According to r2SCAN, the neutral H_i defect in Al2Ni in P-3m1, trigonal (27-atom host supercell) has an average DOS within approximately ±0.4 eV of the Fermi level of 0.377 states/eV per atom.